First-principles data

| Crystal | Symmetry | Case | Method | Result | experiment |
|---|---|---|---|---|---|
| Pr5PdSb2 | Pnma | - | r²SCAN+rVV10 | formation energy per atom -0.96 eV/atom | - |
| IrTaSi | Pnma | (111) slab | DFT (r2SCAN) | surface energy 2.65 J/m^2 | - |
| Co3GdB2 | P6/mmm | (11-21) slab | DFT (r2SCAN) | work function φ 3.76 eV | - |
| AlBe4Ir | F-43m | - | r²SCAN+rVV10 | shear modulus μ 185 GPa; E-modulus 422 GPa | - |
| IrSn7Ag32Se32 | Cm | - | r²SCAN+rVV10 | volumetric mass density 6.74 g/cc; ΔE vs. competing phases 56 meV atom⁻¹; cohesive energy per atom 3.23 eV/atom; density of states at the Fermi energy 0.00 per eV per atom | - |
| Cr5W3 | Amm2 | (100) slab, no spin | DFT-PBEsol | surface energy 3.80 J/m^2 | - |
| Mo3WSe8 | P-6m2 | Ti substitutional on W | the study of a defect (r²SCAN+rVV10, against HSE06's band edges) | defect formation enthalpy at mid-gap EF under the growth conditions most favourable to the defect 0.74 eV | - |
| Cd7MgRb24I40 | I-4m2 | - | HSEsol | magnetization M 0.00 μB/atom | - |
| ZnCuAgSiTe4 | Pc | - | hybrid DFT (HSE06) | theoretical VBM–CBM gap 1.74 eV | - |
| wolframite-type scandium orthotantalate | - | O vacancy | r²SCAN, against HSE06's band edges | acceptor ionisation energy (EA − EV) 5.08 eV | - |
| GaFeLa2O6 | P21/c | - | r²SCAN+U | volumetric mass density 6.88 g/cc; ΔE vs. competing phases 11 meV atom⁻¹ | - |
| HfPd23Sr8O32 | I-4m2 | - | DFT (r2SCAN) | B0 171 GPa | - |
| Sc6S5 | C2/m | - | DFT (r2SCAN) | magnetization M 0.00 μB/atom | - |
| WYSrBaO6 | P-1 | - | hybrid DFT (HSE06) | theoretical direct band gap 0.93 eV | - |
| Al31Si | Pm-3m | - | DFT (r2SCAN) | volumetric mass density 2.82 g/cc; ΔE vs. competing phases 18 meV atom⁻¹; density of states at the Fermi energy 0.34 per eV per atom | - |
| trizirconium tetranitride (Zr3N4) | Pnma | Sb substitutional on Zr | the study of a defect (r²SCAN, against HSE06's band edges) | defect formation enthalpy at mid-gap EF under the growth conditions most favourable to the defect 2.32 eV | - |
| ZnLa2BaS5 | I4/mcm | - | DFT (r2SCAN) | magnetization M 0.00 μB/atom | - |
| ZnMgGe | P4/nmm | - | r²SCAN+rVV10 | Wulff-averaged surface energy 0.72 J/m^2; flatness of the equilibrium crystal shape 1; particle elongation (Gibbs–Wulff construction) 1.14; sphericity of the Wulff shape 0.93; formation energy of a 5-nanometer particle -0.016 eV/atom | - |
| SnGa4Sb2Se | I-4 | - | r²SCAN+rVV10 | shear modulus μ 31 GPa; E-modulus 78 GPa | - |
| C40 tantalum disilicide | - | - | DFT (r2SCAN) | average energy of a set of vacancies 2.05 eV | - |
| LiBeP | P4/nmm | - | DD-r²SCANH | theoretical VBM–CBM gap 2.12 eV | - |
| indium monobismuthide (InBi) | P4/nmm | - | r²SCAN+rVV10 | shear modulus μ 17 GPa; E-modulus 44 GPa | - |
| Ga2BaSiSe6 | P1 | - | DFT (r2SCAN) | volumetric mass density 4.80 g/cc; ΔE vs. competing phases 2 meV atom⁻¹; cohesive energy per atom 3.81 eV/atom | Ga2BaSiSe6 (trigonal, R3): density 4.984 g/cm³ (calculated from X-ray cell) |
| CoFeSi | Pnma | - | DFT (r2SCAN) | volume per atom 11.0 Å3/atom | - |
| SnInTe | R-3m | neutral Te vacancy, Te-rich | r²SCAN+rVV10 | E_f 2.64 eV | - |
| Ni7Cr3 | C2/m | (20-1) slab | DFT (r2SCAN) | surface energy 2.56 J/m^2 | - |
| RhRu3 | P63/mmc | - | DFT (r2SCAN) | shear modulus μ 177 GPa; E-modulus 450 GPa | - |
| Hf2CdN3 | Pnma | (001) slab | DFT (r2SCAN) | work function φ 3.12 eV | - |
| cubic In5AgS8 | - | - | DD-r²SCANH with spin-orbit coupling | DD-r2SCANH minimum direct gap minus fundamental gap 0.05 eV | - |
| La2AlGe2 | Immm | (130) surface | r²SCAN+rVV10 | work function φ 3.24 eV | - |
| NbZr3Se8 | R-3m | - | DFT (r2SCAN) | volume per atom 26.6 Å3/atom | - |
| dirubidium trimolybdate (Rb2Mo3O10) | C2/c | - | hybrid DFT (HSE06) | magnetization M 0.00 μB/atom | - |